hexagonal Sc$_{3}$FeIn$_{3}$Ge$_{2}$ (10$\bar{1}$0) surface (space group P$\bar{6}$2m, no. 189), 6.1 Å thick film by PBEsol => average nearest-neighbor distance ⟨d$_{NN}$⟩ 2.725 angstrom, film thickness measured between the outermost atomic centers 4.505 angstrom, separation of the closest pair of atoms 2.686 angstrom
orthorhombic In$_{2}$AlAs$_{3}$ (110) surface (space group C222$_{1}$, no. 20), 5.6 Å thick film by PBEsol => average nearest-neighbor distance ⟨d$_{NN}$⟩ 2.565 angstrom, film thickness measured between the outermost atomic centers 4.669 angstrom, separation of the closest pair of atoms 2.462 angstrom
trigonal ScIn$_{2}$N$_{3}$ (10$\bar{1}$0) surface (space group P$\bar{3}$m1, no. 164), 8.5 Å thick film by r2SCAN => average nearest-neighbor distance ⟨d$_{NN}$⟩ 2.160 angstrom, film thickness measured between the outermost atomic centers 7.171 angstrom, separation of the closest pair of atoms 2.005 angstrom
tetragonal CaMg$_{2}$Cu$_{4}$ (100) surface (space group I4/mcm, no. 140), 7.7 Å thick film by r2SCAN => average nearest-neighbor distance ⟨d$_{NN}$⟩ 2.570 angstrom, film thickness measured between the outermost atomic centers 6.543 angstrom, separation of the closest pair of atoms 2.442 angstrom
hexagonal MgNi (10$\bar{1}$0) surface (space group P6$_{3}$/mmc, no. 194), 4.3 Å thick film by r2SCAN => average nearest-neighbor distance ⟨d$_{NN}$⟩ 2.427 angstrom, film thickness measured between the outermost atomic centers 3.034 angstrom, separation of the closest pair of atoms 2.216 angstrom
tetragonal Na$_{2}$LiPSe$_{4}$ (100) surface (space group I$\bar{4}$, no. 82), 14.2 Å thick film by HSE06 => average nearest-neighbor distance ⟨d$_{NN}$⟩ 2.435 angstrom, film thickness measured between the outermost atomic centers 13.15 angstrom, separation of the closest pair of atoms 2.175 angstrom
Sc$_{2}$Au$_{2}$Zn$_{3}$, (100)-oriented slab, slab thickness of about 9 Å, indexed in the ordered cell, Au atoms nearest the surface replaced with Cu by PBEsol => average nearest-neighbor distance ⟨d$_{NN}$⟩ 2.543 angstrom, thickness between the outermost atoms 6.473 angstrom, separation between a replacement atom and the closest atom in the rest of the thin film 2.476 angstrom
tetragonal CaZn$_{2}$GaSi (100) surface (space group I$\bar{4}$m2, no. 119), 4.0 Å thick film by r2SCAN => average nearest-neighbor distance ⟨d$_{NN}$⟩ 2.619 angstrom, film thickness measured between the outermost atomic centers 2.457 angstrom, separation of the closest pair of atoms 2.469 angstrom
orthorhombic V$_{2}$Ni$_{3}$ (001) surface (space group Cmcm, no. 63), 8.2 Å thick film by r2SCAN => average nearest-neighbor distance ⟨d$_{NN}$⟩ 2.419 angstrom, film thickness measured between the outermost atomic centers 6.150 angstrom, separation of the closest pair of atoms 2.372 angstrom
tetragonal NbPd$_{2}$ (110) surface (space group I4/mmm, no. 139), 4.7 Å thick film by r2SCAN => average nearest-neighbor distance ⟨d$_{NN}$⟩ 2.608 angstrom, film thickness measured between the outermost atomic centers 2.243 angstrom, separation of the closest pair of atoms 2.608 angstrom
TaGa$_{2}$Al, (100)-oriented slab, film thickness ca. 11 Å, Miller indices {110} in the underlying tetragonal lattice, Sn substitution at the outermost Al positions by PBEsol => average nearest-neighbor distance ⟨d$_{NN}$⟩ 2.696 angstrom, thickness between the outermost atoms 10.55 angstrom, separation between a replacement atom and the closest atom in the rest of the thin film 2.990 angstrom
tetragonal La$_{4}$PdZn (101) surface (space group P4/mcc, no. 124), 9.3 Å thick film by PBEsol => average nearest-neighbor distance ⟨d$_{NN}$⟩ 2.961 angstrom, film thickness measured between the outermost atomic centers 7.847 angstrom, separation of the closest pair of atoms 2.838 angstrom
trigonal BaSrZn$_{2}$SiSn (11$\bar{2}$0) surface (space group P3m1, no. 156), 4.4 Å thick film by r2SCAN => average nearest-neighbor distance ⟨d$_{NN}$⟩ 2.685 angstrom, film thickness measured between the outermost atomic centers 2.708 angstrom, separation of the closest pair of atoms 2.302 angstrom
tetragonal NbIr$_{2}$ (101) surface (space group I4$_{1}$/amd, no. 141), 7.7 Å thick film by r2SCAN => average nearest-neighbor distance ⟨d$_{NN}$⟩ 2.620 angstrom, film thickness measured between the outermost atomic centers 6.800 angstrom, separation of the closest pair of atoms 2.549 angstrom
Lu2Au2Sn (space group P42/mnm), (100) surface, 11.6 Å film by r2SCAN => average nearest-neighbor distance ⟨d$_{NN}$⟩ 2.898 angstrom, film thickness measured between the outermost atomic centers 10.09 angstrom, separation of the closest pair of atoms 2.805 angstrom
Ru3CoAl4, (100) film, about 8 Å thick ({110} on the underlying cubic axes), with Ni for the outermost Al by PBEsol (remark: doubtful) => average nearest-neighbor distance ⟨d$_{NN}$⟩ 2.437 angstrom, thickness between the outermost atoms 6.256 angstrom, separation between a replacement atom and the closest atom in the rest of the thin film 2.389 angstrom
trigonal CoAl (11$\bar{2}$0) surface (space group P3m1, no. 156), 8.0 Å thick film by r2SCAN => average nearest-neighbor distance ⟨d$_{NN}$⟩ 2.397 angstrom, film thickness measured between the outermost atomic centers 7.035 angstrom, separation of the closest pair of atoms 2.320 angstrom
tetragonal Mg$_{2}$Zr$_{2}$Ti (110) surface (space group I4/mmm, no. 139), 6.4 Å thick film by r2SCAN => average nearest-neighbor distance ⟨d$_{NN}$⟩ 2.964 angstrom, film thickness measured between the outermost atomic centers 4.357 angstrom, separation of the closest pair of atoms 2.826 angstrom
Ti6CBi2 (space group I4/mmm), (101) surface, 19.4 Å film by PBEsol => average nearest-neighbor distance ⟨d$_{NN}$⟩ 2.295 angstrom, film thickness measured between the outermost atomic centers 17.57 angstrom, separation of the closest pair of atoms 2.042 angstrom
monoclinic PdNiSn$_{4}$ (001) surface (space group P2$_{1}$/c, no. 14), 10.2 Å thick film by r2SCAN => average nearest-neighbor distance ⟨d$_{NN}$⟩ 2.661 angstrom, film thickness measured between the outermost atomic centers 8.820 angstrom, separation of the closest pair of atoms 2.578 angstrom
orthorhombic BaAg$_{5}$Zn$_{2}$ (010) surface (space group Immm, no. 71), 7.6 Å thick film by r2SCAN => average nearest-neighbor distance ⟨d$_{NN}$⟩ 2.696 angstrom, film thickness measured between the outermost atomic centers 6.101 angstrom, separation of the closest pair of atoms 2.583 angstrom
tetragonal RuNbO$_{4}$ (110) surface (space group I4$_{1}$md, no. 109), 9.6 Å thick film by r2SCAN => average nearest-neighbor distance ⟨d$_{NN}$⟩ 1.915 angstrom, film thickness measured between the outermost atomic centers 9.324 angstrom, separation of the closest pair of atoms 1.838 angstrom
tetragonal Mg$_{2}$Sc$_{2}$Co (110) surface (space group I4/mmm, no. 139), 8.8 Å thick film by r2SCAN => average nearest-neighbor distance ⟨d$_{NN}$⟩ 2.792 angstrom, film thickness measured between the outermost atomic centers 6.845 angstrom, separation of the closest pair of atoms 2.523 angstrom
orthorhombic Ag$_{5}$Se$_{2}$S (100) surface (space group Imm2, no. 44), 4.4 Å thick film by PBEsol => average nearest-neighbor distance ⟨d$_{NN}$⟩ 2.489 angstrom, film thickness measured between the outermost atomic centers 3.134 angstrom, separation of the closest pair of atoms 2.452 angstrom